crystal & space group & system & experiment & theory & remark & result \\
\hline
Cl6Cs2PbSn & P4/mmm & +2% (001) biaxial strain, out-of-plane dimension fixed & - & PBE & - & hole effective mass (harmonic mean over directions) 0.164 m0; strain energy per atom 6.188 meV/atom; avg. in-plane stress (+ = tension) 1.290 GPa \\
ordered Na0.5Li0.5Cl & P4/mmm & - & - & PBEsol & doubtful & hole effective mass (harmonic mean over directions) 1.176 m0 \\
CdIn2Mg2O8Si & Cm & biaxial ε_∥ = +1.6%, (001) plane & - & PBE & doubtful & hole effective mass (harmonic mean over directions) 2.494 m0 \\
GeO2Zn & Pmc21 & - & - & r2SCAN+rVV10 & - & hole effective mass (harmonic mean over directions) 1.011 m0 \\
O6PbSrTi2 & I4mm & - & - & optB88-vdW & doubtful & hole effective mass (harmonic mean over directions) 1.523 m0 \\
O3SrTi & P4mm & - & - & PBE & - & hole effective mass (harmonic mean over directions) 1.185 m0 \\
ordered Hg0.25Zn0.75S & Cm & - & - & PBE & - & hole effective mass (harmonic mean over directions) 0.385 m0 \\
Ba2O6PbTi & Fm-3m & - & - & TASK & doubtful & hole effective mass (harmonic mean over directions) 1.238 m0 \\
Ba2O6PbZr & P4/mmm & ε_[001] = +2%, uniaxial & - & r2SCAN & doubtful & hole effective mass (harmonic mean over directions) 0.863 m0 \\
PtS2Se2Zr & - & nanosheet & - & r2SCAN & - & hole effective mass (harmonic mean over directions) 0.723 m0 \\
In5GaSe6 & - & sheet, +1.5% biaxial strain in its plane & - & r2SCAN & doubtful & hole effective mass (harmonic mean over directions) 4.141 m0 \\
Ba3O9Sn2Zr & P4/mmm & - & - & r2SCAN+rVV10 & - & hole effective mass (harmonic mean over directions) 1.423 m0 \\
O9Pb3Sn2Ti & Pm & - & - & AM05 & - & hole effective mass (harmonic mean over directions) 0.840 m0 \\
alpha-Ga4GeO8 & C2/m & at p = 6 GPa & - & BLYP & - & hole effective mass (harmonic mean over directions) 3.285 m0 \\
GeI2LaY & - & nanosheet, both in-plane lattice constants changed by -0.75% & - & LDA (VWN) & doubtful: the gap is so narrow that the bands may be inverted & hole effective mass (harmonic mean over directions) 0.485 m0 \\
O6Pb2TiZr & I4mm & +1.5% [001] uniaxial strain, lateral dimensions fixed & - & PBE & - & hole effective mass (harmonic mean over directions) 0.568 m0; strain energy per atom 0.132 meV/atom; applied uniaxial stress (σ > 0 for tension) 0.588 GPa \\
CSn & P63mc & - & - & LAK & - & hole effective mass (harmonic mean over directions) 0.257 m0 \\
Ga3AlO6 & R3 & -0.8% biaxial strain in the (0001) plane & - & PBEsol & - & hole effective mass (harmonic mean over directions) 1.391 m0; strain energy per atom 1.896 meV/atom; avg. in-plane stress (+ = tension) -4.016 GPa \\
calcite-type NNaO3 & - & +2.25% shear, axes [0001] and [11-20] & - & PBEsol & doubtful & hole effective mass (harmonic mean over directions) 6.798 m0 \\
FO2RbS & P21/m & biaxial ε_∥ = +1%, (001) plane & - & mBJ & doubtful & hole effective mass (harmonic mean over directions) 6.748 m0 \\
HfO6Sn2Zr & P4/mmm & - & - & PBE & doubtful & hole effective mass (harmonic mean over directions) 0.407 m0 \\
Ge3Hf3N8 & P-6 & biaxial ε_∥ = -1%, (0001) plane & - & PBEsol & - & hole effective mass (harmonic mean over directions) 1.287 m0 \\
Cs2AgBiIBr5 & I4mm & - & - & PBE & - & hole effective mass (harmonic mean over directions) 0.389 m0 \\
4H-SiC & P63mc & -2.4% biaxial strain in the (0001) plane & unstrained SiC (4H, P63mc): hole mass = 1 m_e (300 K) & GFN1-xTB (tight binding) & - & hole effective mass (harmonic mean over directions) 1.040 m0; strain energy per atom 20.80 meV/atom; avg. in-plane stress (+ = tension) -12.75 GPa \\
Mo2S3Se & - & sheet & - & GFN1-xTB (tight binding) & - & hole effective mass (harmonic mean over directions) 1.312 m0 \\
HfO7TiY2 & Cm & - & - & PBEsol & - & hole effective mass (harmonic mean over directions) 1.526 m0 \\
Cl6Cs2GaLi & P4/mmm & - & - & PBE & - & hole effective mass (harmonic mean over directions) 1.659 m0 \\
O6PbSrZr2 & Pmm2 & biaxial ε_∥ = +0.8%, (010) plane & - & PBEsol & doubtful & hole effective mass (harmonic mean over directions) 1.883 m0 \\
vacancy-ordered double perovskite Cl6PdRb2 & Fm-3m & - & - & revPBE & doubtful & hole effective mass (harmonic mean over directions) 1.937 m0 \\
Ba3O9Ti2Zr & Cmmm & biaxial ε_∥ = -2.4%, (001) plane & - & revTPSS & doubtful & hole effective mass (harmonic mean over directions) 1.179 m0 \\
Cs2GaInSe4 & I-42m & - & - & PBEsol & - & hole effective mass (harmonic mean over directions) 0.552 m0; Voigt–Reuss–Hill shear modulus 11.60 GPa; Hill-averaged Young's modulus 29.63 GPa; C11 36.93 GPa; C12 11.02 GPa \\
ordered Si2.5Ge0.5N4 & Pm & +1.5% [100] uniaxial strain, lateral dimensions fixed & - & PBEsol & - & hole effective mass (harmonic mean over directions) 1.093 m0; applied uniaxial stress (σ > 0 for tension) 5.548 GPa \\